Relaxed structures from a DFT study of the etch step (*Si)3Si• + PF5(g) → (*Si)3SiF + PF4(g) (the dangling bond taking F from PF5) on Si(111), with one F on each top Si atom

They can include metastable forms and reference structures, such as a clean host or a free molecule. Learned potentials proposed many of the starting structures, and made any amorphous part.

A slab (F13H9PSi54, net moment 1 μB), relaxed in r2SCAN+rVV10 with the first 27 atoms held:
77
Lattice="11.531 0 0 -5.7655 9.9861 0 0 0 27.5" pbc="T T F"
H 1.922 1.11 6
H 5.765 1.11 6
H 9.609 1.11 6
H 0 4.438 6
H 3.844 4.438 6
H 7.687 4.438 6
H -1.922 7.767 6
H 1.922 7.767 6
H 5.766 7.767 6
Si 1.922 1.11 7.495
Si 5.765 1.11 7.495
Si 9.609 1.11 7.495
Si 0 4.438 7.495
Si 3.844 4.438 7.495
Si 7.687 4.438 7.495
Si -1.922 7.767 7.495
Si 1.922 7.767 7.495
Si 5.766 7.767 7.495
Si 0 0 8.28
Si 3.844 0 8.28
Si 7.687 0 8.28
Si -1.922 3.329 8.28
Si 1.922 3.329 8.28
Si 5.766 3.329 8.28
Si -3.844 6.657 8.28
Si 0 6.657 8.28
Si 3.844 6.657 8.28
Si 0 0 10.628
Si 7.688 0 10.629
Si -1.922 3.328 10.629
Si 1.926 3.33 10.632
Si 5.763 3.333 10.634
Si -3.843 6.657 10.625
Si 0 6.657 10.624
Si 3.844 6.654 10.633
Si -1.919 9.984 10.623
Si 0.002 2.219 11.412
Si 3.846 2.211 11.416
Si 7.686 2.22 11.414
Si -1.921 5.548 11.409
Si 1.917 5.55 11.417
Si 5.772 5.553 11.426
Si -3.84 8.876 11.404
Si 0.001 8.874 11.409
Si 3.845 8.875 11.413
Si 0 2.217 13.768
Si 3.846 2.217 13.774
Si 7.686 2.218 13.771
Si -1.921 5.547 13.764
Si 1.922 5.546 13.776
Si 5.759 5.551 13.789
Si -3.84 8.877 13.755
Si 0.002 8.871 13.764
Si 3.843 8.877 13.769
Si 1.923 1.107 14.524
Si 5.767 1.102 14.527
Si 9.61 1.109 14.527
Si 0 4.435 14.527
Si 3.839 4.432 14.47
Si 7.689 4.438 14.523
Si -1.922 7.766 14.521
Si 1.925 7.765 14.531
Si 5.77 7.778 14.529
F 1.921 1.102 16.128
F 5.774 1.083 16.131
F 9.611 1.111 16.131
F -0.004 4.431 16.132
F 7.705 4.442 16.134
F -1.928 7.765 16.125
F 1.924 7.772 16.135
F 5.796 7.827 16.131
F 4.479 5.583 17.427
F 5.371 3.571 17.54
F 6.488 5.917 18.283
P 5.427 4.817 18.457
F 6.373 4.041 19.451
F 4.363 4.979 19.557

A slab (F13H9PSi54, net moment 1 μB), relaxed in r2SCAN+rVV10 with the first 27 atoms held:
77
Lattice="11.531 0 0 -5.7655 9.9861 0 0 0 27.5" pbc="T T F"
H 1.922 1.11 6
H 5.765 1.11 6
H 9.609 1.11 6
H 0 4.438 6
H 3.844 4.438 6
H 7.687 4.438 6
H -1.922 7.767 6
H 1.922 7.767 6
H 5.766 7.767 6
Si 1.922 1.11 7.495
Si 5.765 1.11 7.495
Si 9.609 1.11 7.495
Si 0 4.438 7.495
Si 3.844 4.438 7.495
Si 7.687 4.438 7.495
Si -1.922 7.767 7.495
Si 1.922 7.767 7.495
Si 5.766 7.767 7.495
Si 0 0 8.28
Si 3.844 0 8.28
Si 7.687 0 8.28
Si -1.922 3.329 8.28
Si 1.922 3.329 8.28
Si 5.766 3.329 8.28
Si -3.844 6.657 8.28
Si 0 6.657 8.28
Si 3.844 6.657 8.28
Si 3.844 0.003 10.614
Si -1.922 3.328 10.629
Si 1.923 3.333 10.633
Si 5.766 3.334 10.633
Si -3.842 6.655 10.624
Si -0.001 6.655 10.624
Si 3.844 6.655 10.637
Si 1.929 9.984 10.631
Si 5.759 9.984 10.631
Si 0.001 2.218 11.414
Si 3.845 2.214 11.407
Si 7.688 2.218 11.414
Si -1.921 5.547 11.413
Si 1.917 5.553 11.429
Si 5.772 5.553 11.428
Si -3.839 8.878 11.387
Si -0.003 8.878 11.388
Si 3.845 8.87 11.44
Si -3.834 8.879 13.73
Si -0.008 8.879 13.732
Si -0.001 2.215 13.77
Si 3.844 2.213 13.762
Si 7.689 2.215 13.771
Si -1.921 5.545 13.77
Si 1.925 5.546 13.794
Si 5.762 5.545 13.793
Si 3.844 8.864 13.812
Si 1.924 1.102 14.515
Si 5.765 1.102 14.516
Si 9.611 1.107 14.538
Si 0 4.433 14.533
Si 3.844 4.421 14.467
Si 7.689 4.433 14.533
Si -1.921 7.77 14.508
Si 1.891 7.773 14.535
Si 5.798 7.773 14.531
F 1.927 1.087 16.12
F 5.763 1.088 16.121
F 9.612 1.123 16.143
F -0.005 4.428 16.139
F 7.693 4.429 16.139
F -1.922 7.789 16.112
F 1.752 7.838 16.134
F 5.941 7.837 16.131
F 3.843 6.253 16.865
F 3.866 8.177 17.968
P 3.958 6.706 18.402
F 5.322 5.996 18.482
F 2.671 5.919 18.706
F 4.075 7.138 19.912

A slab (F13H9PSi54, net moment 1 μB), relaxed in r2SCAN+rVV10 with the first 27 atoms held:
77
Lattice="11.531 0 0 -5.7655 9.9861 0 0 0 27.5" pbc="T T F"
H 1.922 1.11 6
H 5.765 1.11 6
H 9.609 1.11 6
H 0 4.438 6
H 3.844 4.438 6
H 7.687 4.438 6
H -1.922 7.767 6
H 1.922 7.767 6
H 5.766 7.767 6
Si 1.922 1.11 7.495
Si 5.765 1.11 7.495
Si 9.609 1.11 7.495
Si 0 4.438 7.495
Si 3.844 4.438 7.495
Si 7.687 4.438 7.495
Si -1.922 7.767 7.495
Si 1.922 7.767 7.495
Si 5.766 7.767 7.495
Si 0 0 8.28
Si 3.844 0 8.28
Si 7.687 0 8.28
Si -1.922 3.329 8.28
Si 1.922 3.329 8.28
Si 5.766 3.329 8.28
Si -3.844 6.657 8.28
Si 0 6.657 8.28
Si 3.844 6.657 8.28
Si 3.844 0.001 10.617
Si 7.692 0 10.63
Si 11.527 0 10.63
Si -1.922 3.328 10.629
Si 1.923 3.333 10.633
Si 5.765 3.333 10.633
Si -3.842 6.656 10.625
Si 0 6.655 10.625
Si 3.844 6.654 10.636
Si 0.002 2.219 11.413
Si 3.845 2.213 11.408
Si 7.688 2.219 11.414
Si -1.921 5.548 11.413
Si 1.918 5.553 11.428
Si 5.772 5.553 11.426
Si -3.839 8.877 11.394
Si -0.002 8.877 11.396
Si 3.845 8.872 11.428
Si -3.836 8.877 13.741
Si -0.004 8.876 13.743
Si 0.001 2.216 13.769
Si 3.845 2.212 13.764
Si 7.689 2.217 13.771
Si -1.921 5.544 13.77
Si 1.926 5.547 13.793
Si 5.762 5.544 13.789
Si 3.843 8.869 13.792
Si 1.925 1.103 14.518
Si 5.767 1.103 14.519
Si 9.612 1.108 14.532
Si 0.001 4.433 14.533
Si 3.845 4.421 14.469
Si 7.688 4.435 14.534
Si -1.92 7.767 14.513
Si 1.905 7.773 14.535
Si 5.786 7.772 14.524
F 1.928 1.092 16.123
F 5.766 1.094 16.124
F 9.613 1.115 16.137
F -0.005 4.426 16.138
F 7.691 4.433 16.139
F -1.922 7.782 16.117
F 1.815 7.835 16.136
F 5.879 7.828 16.129
F 3.827 6.116 16.992
F 3.927 8.003 18.146
F 5.598 5.904 18.29
P 4.206 6.531 18.494
F 3.054 5.651 19.012
F 4.59 6.935 19.968

A slab (F13H9PSi54, net moment 1 μB), relaxed in r2SCAN+rVV10 with the first 27 atoms held:
77
Lattice="11.531 0 0 -5.7655 9.9861 0 0 0 27.5" pbc="T T F"
H 1.922 1.11 6
H 5.765 1.11 6
H 9.609 1.11 6
H 0 4.438 6
H 3.844 4.438 6
H 7.687 4.438 6
H -1.922 7.767 6
H 1.922 7.767 6
H 5.766 7.767 6
Si 1.922 1.11 7.495
Si 5.765 1.11 7.495
Si 9.609 1.11 7.495
Si 0 4.438 7.495
Si 3.844 4.438 7.495
Si 7.687 4.438 7.495
Si -1.922 7.767 7.495
Si 1.922 7.767 7.495
Si 5.766 7.767 7.495
Si 0 0 8.28
Si 3.844 0 8.28
Si 7.687 0 8.28
Si -1.922 3.329 8.28
Si 1.922 3.329 8.28
Si 5.766 3.329 8.28
Si -3.844 6.657 8.28
Si 0 6.657 8.28
Si 3.844 6.657 8.28
Si -0.001 0.003 10.629
Si 7.688 0 10.629
Si -1.92 3.326 10.63
Si 1.924 3.33 10.635
Si 5.762 3.327 10.632
Si -3.843 6.657 10.618
Si 0.002 6.658 10.626
Si 3.841 6.654 10.633
Si -1.92 9.985 10.625
Si 0.004 2.22 11.424
Si 3.843 2.211 11.424
Si 7.688 2.219 11.415
Si -1.922 5.549 11.399
Si 1.916 5.549 11.428
Si 5.772 5.55 11.407
Si -3.842 8.873 11.397
Si 0.001 8.876 11.413
Si 3.845 8.875 11.413
Si -1.923 5.551 13.748
Si -3.842 8.87 13.745
Si 0.005 2.222 13.786
Si 3.845 2.223 13.787
Si 7.69 2.219 13.771
Si 1.924 5.545 13.793
Si 5.772 5.55 13.763
Si 0.002 8.877 13.77
Si 3.845 8.878 13.769
Si 1.925 1.092 14.523
Si 5.769 1.11 14.533
Si 9.612 1.109 14.532
Si -0.012 4.447 14.535
Si 3.858 4.445 14.465
Si 7.692 4.44 14.52
Si -1.922 7.766 14.516
Si 1.926 7.769 14.533
Si 5.77 7.767 14.52
F 1.918 0.998 16.129
F 5.772 1.11 16.138
F 9.612 1.106 16.137
F 7.694 4.446 16.125
F -0.097 4.48 16.138
F -1.934 7.763 16.12
F 1.928 7.778 16.138
F 5.774 7.766 16.125
F 2.444 3.646 16.998
F 3.521 2.157 18.222
F 0.873 2.627 18.175
P 2.311 3.072 18.49
F 2.557 4.489 19.04
F 2.185 2.5 19.953
